Calculated properties

We ran r2SCAN on Li$_{4}$InO$_{2}$ (R$\bar{3}$m, no. 166) and found that its net magnetic moment μ is 0.00 μB per atom.
We ran HSE06 on HgCoF$_{6}$ (Fm$\bar{3}$m, no. 225) and found that its net magnetic moment μ is 0.00 μB per atom.